Simulation summary

| compound | space group | method | result |
|---|---|---|---|
| Pd1 Rh1 Sn1 | Pnma | r2SCAN | ρel-ph (T = 300 K, lowest-resistivity direction) 22.37 μΩ-cm |
| Cu1 Ge2 Zr2 | C2/m | r2SCAN | ρel-ph (T = 300 K, lowest-resistivity direction) 29.23 μΩ-cm |
| As1 Ga1 La2 | Cmcm | r2SCAN | ρel-ph (T = 300 K, lowest-resistivity direction) 54.44 μΩ-cm |
| Hf4 N5 Zr1 | I4/m | PBEsol | ρel-ph (T = 300 K, lowest-resistivity direction) 11.15 μΩ-cm; electrical resistivity anisotropy ratio (max/min) 1.18; phonon contribution to the electrical resistivity at 77 K (Ziman formula) 1.44 μΩ-cm; phonon-limited TCR at 300 K 0.422 % per K; τ_Drude(300 K) 5.7 fs; unscreened plasma energy ħω_p calculated with the PBEsol functional 8.29 eV |
| CrB-type ScSi | - | r2SCAN | ρel-ph (T = 300 K, lowest-resistivity direction) 8.71 μΩ-cm |
| S2 Sc3 Se2 | C2/m | r2SCAN | ρel-ph (T = 300 K, lowest-resistivity direction) 25.59 μΩ-cm |
| epsilon-Ni₃N | - | r2SCAN | ρel-ph (T = 300 K, lowest-resistivity direction) 17.17 μΩ-cm |
| As2 Se1 Y3 | Immm | PBEsol | ρel-ph (T = 300 K, lowest-resistivity direction) 15.79 μΩ-cm; electrical resistivity anisotropy ratio (max/min) 1.08; phonon contribution to the electrical resistivity at 77 K (Ziman formula) 2.32 μΩ-cm; phonon-limited TCR at 300 K 0.366 % per K; τ_Drude(300 K) 16.0 fs; unscreened plasma energy ħω_p calculated with the PBEsol functional 4.31 eV |
| Ca2 Ge1 Pd2 | Fdd2 | PBEsol | ρel-ph (T = 300 K, lowest-resistivity direction) 37.29 μΩ-cm; electrical resistivity anisotropy ratio (max/min) 4.22; phonon contribution to the electrical resistivity at 77 K (Ziman formula) 11.15 μΩ-cm; phonon-limited TCR at 300 K 0.350 % per K; τ_Drude(300 K) 19.0 fs; unscreened plasma energy ħω_p calculated with the PBEsol functional 2.10 eV |
| Fe4Ni | R-3m | PBEsol | ρel-ph (T = 300 K, lowest-resistivity direction) 5.89 μΩ-cm; average transport spin polarization P (phonon scattering only) 88 %; magnitude of the mean spin polarization P of the phonon-limited conductivity 88 %; largest phonon-limited transport spin polarisation along any direction 89 % |
| Ga5 La2 Rh3 | Ibam | r2SCAN | ρel-ph (T = 300 K, lowest-resistivity direction) 65.21 μΩ-cm |
| Fe10 Sc1 Si2 | C2/m | PBEsol | ρel-ph (T = 300 K, lowest-resistivity direction) 71.48 μΩ-cm; average transport spin polarization P (phonon scattering only) 49 %; magnitude of the mean spin polarization P of the phonon-limited conductivity 49 %; largest phonon-limited transport spin polarisation along any direction 63 % |
| Ti2V2Ni | I4/mmm | r2SCAN | ρel-ph (T = 300 K, lowest-resistivity direction) 32.97 μΩ-cm |
| S1 Se4 Y5 | R3̄m | PBEsol | ρel-ph (T = 300 K, lowest-resistivity direction) 32.86 μΩ-cm; electrical resistivity anisotropy ratio (max/min) 1.22; phonon contribution to the electrical resistivity at 77 K (Ziman formula) 6.67 μΩ-cm; phonon-limited TCR at 300 K 0.350 % per K; τ_Drude(300 K) 5.0 fs; unscreened plasma energy ħω_p calculated with the PBEsol functional 5.28 eV |
| Sc5HfN5 | C2/m | PBEsol | ρel-ph (T = 300 K, lowest-resistivity direction) 16.15 μΩ-cm; electrical resistivity anisotropy ratio (max/min) 1.29; phonon contribution to the electrical resistivity at 77 K (Ziman formula) 0.76 μΩ-cm; phonon-limited TCR at 300 K 0.504 % per K; τ_Drude(300 K) 18.3 fs; unscreened plasma energy ħω_p calculated with the PBEsol functional 3.88 eV |
| AuAl | P21/m | PBEsol | ρel-ph (T = 300 K, lowest-resistivity direction) 7.13 μΩ-cm; electrical resistivity anisotropy ratio (max/min) 2.24; phonon contribution to the electrical resistivity at 77 K (Ziman formula) 2.12 μΩ-cm; phonon-limited TCR at 300 K 0.354 % per K; τ_Drude(300 K) 11.5 fs; unscreened plasma energy ħω_p calculated with the PBEsol functional 6.32 eV |
| Sc2N | R-3m | r2SCAN | ρel-ph (T = 300 K, lowest-resistivity direction) 24.07 μΩ-cm |
| LaPd | Cmcm | r2SCAN | ρel-ph (T = 300 K, lowest-resistivity direction) 17.43 μΩ-cm |
| CrB-type VB | Cmcm | PBEsol | ρel-ph (T = 300 K, lowest-resistivity direction) 7.93 μΩ-cm; electrical resistivity anisotropy ratio (max/min) 1.51; phonon contribution to the electrical resistivity at 77 K (Ziman formula) 0.31 μΩ-cm; phonon-limited TCR at 300 K 0.496 % per K; τ_Drude(300 K) 30.8 fs; unscreened plasma energy ħω_p calculated with the PBEsol functional 4.20 eV |
| Au1 Cu1 Y2 | P2₁/m | r2SCAN | ρel-ph (T = 300 K, lowest-resistivity direction) 38.32 μΩ-cm |
| Mg1 Nd2 Ni2 | P4/mbm | r2SCAN | ρel-ph (T = 300 K, lowest-resistivity direction) 46.69 μΩ-cm |
| C4 Hf1 Nb3 | C2/m | PBEsol | ρel-ph (T = 300 K, lowest-resistivity direction) 21.03 μΩ-cm; electrical resistivity anisotropy ratio (max/min) 1.07; phonon contribution to the electrical resistivity at 77 K (Ziman formula) 2.12 μΩ-cm; phonon-limited TCR at 300 K 0.439 % per K; τ_Drude(300 K) 6.6 fs; unscreened plasma energy ħω_p calculated with the PBEsol functional 5.82 eV |
| As1 C1 Ti2 | P6₃/mmc | r2SCAN | ρel-ph (T = 300 K, lowest-resistivity direction) 30.49 μΩ-cm |
| Ga3 Ni7 Zn2 | Fmmm | PBEsol | ρel-ph (T = 300 K, lowest-resistivity direction) 5.41 μΩ-cm; electrical resistivity anisotropy ratio (max/min) 2.42; phonon contribution to the electrical resistivity at 77 K (Ziman formula) 1.27 μΩ-cm; phonon-limited TCR at 300 K 0.364 % per K; τ_Drude(300 K) 24.4 fs; unscreened plasma energy ħω_p calculated with the PBEsol functional 4.89 eV |